Within LDA, a neutral Co-on-Al antisite in FeCo2Al4 (I4/mmm) (28-atom cell, from the pure elements) (remark: doubtful: it includes the strain energy of another functional's geometry) is found to have a ΔEf of 1.72 eV.
Within SevenNet-0+D3(BJ) (machine-learned potential), the (010) surface plane of ZrSnO4 (C2/c) (10.6 Å film) is found to have an E_surf of 0.99 J m-2.
Within mBEEF, the (110) surface of BaScAuTe3 (P21/m) (11.5 Å film) is found to have an E_vac − E_CBM of 3.32 eV.
Within rVV10, a sheet of PuBr3 (Cmcm) (2 layers) (remark: doubtful) is found to have a work function Φ of 5.75 eV.
Within PBEsol, the Mo_Nb defect in TiNbSn4 (I4/mcm) (1 in 4) is found to have a DOS near EF (about ±0.4 eV) of 0.648 states/eV per atom.
The (11-20) surface plane of Zr2ZnN (R-3m) (8.1 Å film) was studied in PBEsol, where its work function Φ equals 3.18 eV.
Within HSE06, the Al_Cu defect in Cu3Au-type PtCu3 (1 in 24) is found to have an energy of substitution of -2.20 eV.
Within PBEsol, Co4PdAl5 (P4/mmm) is found to have a C33 of 263.8 GPa, a C44 of 129.0 GPa, a polycrystalline Poisson's ratio ν (Hill average) of 0.260, a polycrystalline P-wave velocity of 7.035 km s⁻¹, a S-wave velocity of the polycrystalline material of 4.005 km s⁻¹ and a ΘD (elastic) of 581.7 K.
A neutral Zn-on-Rh antisite in TaRhZn2 (P4mm) (32-atom cell) was studied in PBEsol, where its DOS near EF (about ±0.4 eV) equals 0.491 states/eV per atom.
Within r²SCAN, the (100) surface plane of NiFe (P4/nmm) (7.3 Å film) is found to have a work function Φ of 4.16 eV.
The As_Te defect (next to 4 Cd) in ordered Cd0.75Hg0.25Te (Amm2) (1 in 16) was studied in HSE06 (remark: doubtful: it includes the strain energy of another functional's geometry), where its energy of substitution equals 1.89 eV.
Within r²SCAN, Na substituting for Li in LiSr3NbO6 (R-3c) (1 in 4) is found to have a calculated maximum bandgap in the neighbourhood of the Fermi energy of 3.841 eV and a calculated E_gap (HOMO-LUMO) of 3.841 eV.